Simulation summary

When the (100) CrMgPd6 surface in No. 123 (terminated by MgCrPd2 over 4 Pd and, on the other side, terminated by 4 Pd over MgCrPd2) is calculated with r2SCAN, the mean E_surf is 1.68 J/m2 and the average isotropic surface stress (positive = tensile) is 1.9 N/m.
We ran r2SCAN with HSE06 band edges on Ga vacancy in InGa7N8 in Cm (site 2a at 0.09 0 0.67) (remark: further charges may be stable) and found that its luminescence band width at 300 K for capture of a hole by the defect with charge 0 is 0.53 eV.
We ran r2SCAN+U on the (001) surface of Mg2Co3O8 in P-1 (ending in Mg over 4 O, from the bulk band edges) and found that its CBM depth below vacuum is 5.40 eV.
When the (001) LaOSr surface in No. 12 (terminated by LaO over Sr, Sr, LaO and LaO) is calculated with r2SCAN+rVV10, the displacement of surface oxygen atoms away from the middle of the slab is 0.02 Å and the displacement of surface lanthanum atoms away from the middle of the slab is -0.07 Å.
When Si-site N in orthorhombic SiSr2 is calculated with HSE06, the (+1/0) level relative to the valence band maximum is 0.62 eV and the (+1/0) level's depth below the conduction band minimum is 0.19 eV.
We ran r2SCAN+rVV10 with HSE06 band edges on a H vacancy in BH7LiN in No. 62 (Wyckoff 4c, x = 0.26, y = 0.25, z = 0.95) and found that its zero-phonon transition energy for hole capture by the q = 0 defect is 4.48 eV, its relaxation energy for hole capture in charge state 0 is 2.48 eV, its mean phonon energy Eph for capture of a hole by the 0 charge state is 54 meV, its lower limit of the Huang-Rhys parameter for hole capture at q = 0 is 46.0, its classical nonradiative hole-trapping barrier (defect charge 0 before capture) is 0.40 eV and its vertical emission energy for radiative hole capture by the 0 state is 2.00 eV.
We ran r2SCAN+U on a random alloy of YTixAl1−xO3 (x = 0.875) in No. 62 and found that its average first-neighbour Ti–O interatomic distance is 2.05 Å and its average first-neighbour Al–O interatomic distance is 1.95 Å.
We ran r2SCAN on a defect pair of interstitial Cu and O-site S in monoclinic HfO2 (remark: S_O–Cu_i(+7) may not be converged; the host may rearrange around S_O–Cu_i(+7); a level of S_O–Cu_i may be missing) and found that its association energy for S_O[+4] + Cu_i[+3] ⇌ (S_O–Cu_i)[+7] (positive means attraction) is -1.74 eV.